Simulation summary

Crystal & Space group & Case & Functional & Remark & Total magnetic moment per atom [μB per atom] \\
\hline
PtCo3 & Pm-3m & - & DFT-PBEsol & - & 1.4 \\
Co3Pd2Fe3 & P3m1, #156 & - & DFT (r2SCAN) & - & 1.8 \\
Cs2LiCoF6 & P-3m1 & - & DFT (r2SCAN) & - & 0.4 \\
C4H14Cl2CoN2O6 & P2_1/c, #14 & - & PBEsol+SOC & - & 0.1 \\
TiW2TaCo8 & P3m1 & - & v2-sregTM & - & 0.8 \\
TiVPb2S8 & P-3m1, #164 & on the lattice of TiVSn2S8 & DFT (LDA) & - & 0.1 \\
MnPt6In & P4/mmm, #123 & +3.6% shear strain between [110] and [001] & DFT (r2SCAN) & - & 0.6 \\
HfTiZr4Ga4 & P4/m & - & rVV10 & - & 0.2 \\
MoRu6Co3 & P3m1 & - & DFT-PBEsol & - & 0.4 \\
BaMn2PSb & I4mm, #107 & spins ferromagnetic & DFT (r2SCAN) & - & 0.9 \\
TaMnIrRh & I-4m2 & - & DFT (r2SCAN) & doubtful: it relaxed to a cell whose proportions differ from the given one's by over 8% & 0.0 \\
Fe2CoPd3Ni2 & R3m, #160 & at 3 GPa & DFT (r2SCAN) & - & 1.3 \\
Fe3Co3Pt2 & Pmm2, #25 & - & DFT (r2SCAN) & - & 1.8 \\
Na2AuCoO4 & Pm, #6 & - & PBEsol+U & - & 0.0 \\
InMnGaCl6 & P312, #149 & spins alternating (0001) planes & DFT-PBEsol & - & 0.0 \\
Co6SiSb & P4/mmm, #123 & - & PBEsol+SOC & - & 0.2 \\